Computed values

| compound | symmetry | functional | result |
|---|---|---|---|
| cubic F6FeK2Na | Fm-3m, cubic | r2SCAN+U | magnetization M 0.00 μ_B/atom |
| rhombohedral NpO6Te | R-3, rhombohedral | DFT-r2SCAN | Np-projected spin moment magnitude from a calculation with spin-orbit coupling 0.94 Bohr magnetons |
| monoclinic S3SnTi | P21/m, monoclinic | r2SCAN+rVV10 | α_s (opaque sample) 61 %; fraction of daylight transmitted by a 10-nm-thick film 52 %; spectral width of the indefinite-permittivity range 0.00 eV; mean imaginary part of the interband dielectric function from 800 to 2500 nm 14 |
| trigonal Br6PbTlY | P-31c, trigonal | r2SCAN+rVV10 | electron occupation of the 6s subshell per thallium atom 2.0; centroid of the occupied Tl 6s PDOS (E_VBM = 0) -3.42 eV; electron occupation of the 6p subshell per thallium atom 0.8; electron occupation of the 6s subshell per lead atom 2.0; centroid of the occupied Pb 6s PDOS (E_VBM = 0) -6.48 eV; electron occupation of the 6p subshell per lead atom 1.3 |
| cubic Er2O7V2 | Fd-3m, cubic | r2SCAN+U | mean Bader basin volume V_Bader of Er 12.2 Å3; mean Bader basin volume V_Bader of V 6.9 Å3; mean Bader basin volume V_Bader of O 12.1 Å3 |
| orthorhombic IrRh2Sr2 | Immm, orthorhombic | DFT-r2SCAN | E_f -0.27 eV per atom |
| Lu5Tl3 | P63/mcm | DFT-r2SCAN | reflectivity at 450 nm 46 %; reflectivity at 550 nm 57 %; reflectivity at 633 nm 52 %; reflectivity at 650 nm 52 % |
| orthorhombic Cl5Cs2Tl | Pnma, orthorhombic | r2SCAN+rVV10 | electron density-of-states effective mass 1.1 m_0; effective density of states in the conduction band at room temperature 2.8e+19 cm^-3; CB1–CB2 separation 0.00 eV; m_h* 5.1 m_0; density of states effective mass of holes 11 m_0; effective density of states in the valence band at room temperature 9.1e+20 cm^-3 |
| monoclinic Cl4F2OsTl2 | C2/m, monoclinic | r2SCAN+rVV10 | nearest-neighbour Os–F distance 1.91 Å; nearest-neighbour Os–Cl distance 2.35 Å; nearest-neighbour Tl–F distance 2.91 Å |
| triclinic CuO9Se3Sr2 | P-1, triclinic | DFT-r2SCAN | elastic tensor component C11 77.7 GPa; elastic tensor component C12 28.9 GPa; elastic tensor component C13 38.0 GPa; elastic tensor component C22 75.4 GPa; elastic tensor component C23 35.5 GPa; elastic tensor component C33 79.9 GPa |
| monoclinic Ca2O6PuRb3 | C2/m, monoclinic | DFT-r2SCAN | E(VB) − E(VB−1) in the spin channel of the valence-band maximum 0.01 eV |
| orthorhombic NpRhSe3Tl | Cmcm, orthorhombic | DFT-HSE06 | computed E_g 0.00 eV |
| Y6CoAu2 | P21/c | DFT-r2SCAN | density of states at the Fermi level with spin-orbit coupling 0.94 per eV per atom |
| Cs2CaV2O7 | P21/c | DFT-r2SCAN | electron density-of-states effective mass 13 m_0; effective density of states in the conduction band at room temperature 1.2e+21 cm^-3; CB1–CB2 separation 0.00 eV; m_h* 7.9 m_0; density of states effective mass of holes 6.3 m_0; effective density of states in the valence band at room temperature 4e+20 cm^-3 |
| Nb2Ru3Zn | Cmmm | DFT-r2SCAN | size of the Zn NMR quadrupolar coupling C_Q 5.12 MHz; highest NQR transition frequency for Zn 1.40 MHz |
| cubic Ba2InIrO6 | Fm-3m, cubic | DFT-r2SCAN | magnetization M 0.20 μ_B/atom |